Simulation summary

Formula, Case, Theory, Remark, Quadrupole coupling constant C_Q of ¹¹⁵In [MHz], Asymmetry ηQ of the quadrupole coupling tensor
amorphous InGaZnO₄ (a-InGaZnO₄), "In atom (neighbours O at 2.09, 2.14, 2.17, 2.32 and 2.41 Å; H at 1.90 Å; nearest metal Zn at 3.05 Å; 1.9 Å from the defect) at interstitial H (charge -1; as H on metal; nearest metals In at 1.9 Å, Zn at 2.1 Å, Ga at 2.1 Å, Zn at 2.3 Å and In at 3.1 Å)", HSE06 on r2SCAN geometries, "such values missed their lab check, which had only other elements; a learned potential made the glass; usually not the lowest form at this charge", 317, 0.28